Simulation summary

Task: estimate the RPBE//r2SCAN+rVV10 result for the reaction O-TiCl3* + H2O → O-TiCl2(OH)* + HCl (co-reactant's ligand exchange; following O-H* + TiCl4 → O-TiCl3* + HCl; the grafted Ti is bonded to two O of the surface) on hydroxylated monoclinic HfO2(-111), with 2.3 terminal OH and 2.3 bridging OH per nm² (1.31 nm² cell) (remark: r2SCAN+rVV10 missed its lab check on barriers; a higher saddle may lie on the way; the barrier may be largely the molecule's release from another site; the saddle covers only part of the step).
Answer: E_act (adsorbed reactants → TS) 1.13 eV and barrier height measured from the separated reactants 0.34 eV

Q: What does r2SCAN-D4//ωB97X-D3(BJ) give for MoO2I2 + SiH2Cl2 → MoO2(SiHCl2)I + HI (silylation, gas phase) (remark: not checked against measurements; a species has a lower, rearranged form)?
A: The reaction enthalpy ΔHr (298 K) is 125.7 kJ mol⁻¹.

Q: What does r2SCAN ΔSCF on r2SCAN+rVV10 geometries give for an S atom (bonded to Ta of the surface) of reacted SF4 (split into S (on Ta) and 4 × F (on Ta)) on clean cubic TaN(100) in a distorted geometry (coverage 0.65 per nm²) (remark: not checked against measurements; the thin slab distorts; the surface is metastable, as it has a lower form; the slab is probably too thin, so it may be 0.4 eV off; other products may be lower)?
A: The work-function-corrected S 2p3/2 binding energy shift vs. S with 4 bonded F neighbours in SF4 vapour (Φ of the adsorbate-free surface added) is -13.33 eV, the S 2p3/2 binding-energy shift excluding final-state relaxation, with the pre-adsorption surface work function added (reference: S bonded to 4 F in gas-phase SF4) is -8.97 eV and the final-state (FS) term of the S 2p3/2 CLS (ref. S bound to 4 F in SF4 gas, adsorbate-free surface WF added) is -4.36 eV.

Task: estimate the HSE06 on r2SCAN geometries result for a Zn atom (bonded to 4 O; 2.85 Å from the defect) at an O vacancy (charge +2; the missing O was bonded to 1 In, 1 Ga and 2 Zn; nearest metals Zn at 2.6 Å, In at 2.6 Å, Ga at 2.7 Å, Zn at 2.8 Å and Ga at 3.2 Å) in amorphous indium gallium zinc oxide with an atomic ratio of In:Ga:Zn = 1:1:4 (remark: such values missed their lab check; a learned potential made the glass).
Answer: electric quadrupole interaction constant C_Q(⁶⁷Zn) -25.1 MHz

Q: What does binary-encounter-Bethe (BEB) theory on G0W0 levels//ωB97X-D3(BJ) give for gaseous GaH2 (name: gallium dihydride) (remark: not checked against measurements)?
A: The k_ion (Maxwellian electrons, kBT = 2 eV) is 3.6e-16 m³/s, the k_ion (Maxwellian electrons, kBT = 3 eV) is 2.1e-15 m³/s, the k_ion (Maxwellian electrons, kBT = 5 eV) is 1e-14 m³/s and the k_ion (Maxwellian electrons, kBT = 10 eV) is 4.1e-14 m³/s.

Q: What does r2SCAN on HSE06 geometries give for a Ni dopant on a Zr site in monoclinic zirconium(IV) oxide (P21/c) (charge -1, spin 1/2, about C1 symmetry, nucleus: O with 2 Zr at 2.01 to 2.09 Å and 1 Ni at 2.18 Å, 2.18 Å from the atom with the most spin)?
A: The ¹⁷O nuclear quadrupole coupling e²Qq/h is -2.33 MHz and the Voronoi spin population of the atom is 0.079 electrons.

Task: estimate the DFT (PBEsol) result for a single Au adatom at an A step (with a square microfacet) of Ru(0001) (remark: the same calculation in r2SCAN+rVV10 missed its lab check on metal adatoms).
Answer: E_ads(step foot) relative to the gas-phase atom (negative = exothermic) -4.438 eV

Q: What does DFT (r2SCAN) give for the 12 O atoms (those within 4 Å of the defect) at an O vacancy (charge 0; the missing O was bonded to 1 Ga and 3 Zn; nearest metals Ga at 1.4 Å, Zn at 1.7 Å, Zn at 1.8 Å, Zn at 2.5 Å and Zn at 3.5 Å) in amorphous In-Ga-Zn oxide (In:Ga:Zn = 1:3:6) (remark: not checked against measurements; a learned potential made the glass)?
A: The average initial-state O 1s core-level binding energy shift relative to the same atoms in the defect-free structure is -0.04 eV.